Formula; Symmetry; Theory; Remark; Heat of formation [eV/atom]
Hf2SSe3; P21/m; MACE-MPA-0+D3(BJ) (machine-learned potential); -; -1.46
Cr₄Mo₅; I4/mmm, #139; r2SCAN-L; doubtful: it includes the strain energy of another functional's geometry; 0.14
Al₂NiTb; Cmcm, #63; DFT (r2SCAN); -; -0.69
NiPtW; I4mm, #107; vdW-DF-C09; doubtful: it includes the strain energy of another functional's geometry; -0.17
ordered CaAl₁.₅Ga₂.₅; C222, #21; DFT (PBEsol); -; -0.37
barium bismuthate; P-1, #2; r2SCAN+rVV10; doubtful: it includes the strain energy of another functional's geometry; -2.11
Ga₃Nb₄V; I4/mcm, #140; hybrid DFT (HSE06); doubtful: it includes the strain energy of another functional's geometry; -0.42
Hf3TaS2Te6; P2/m; rVV10; -; -0.83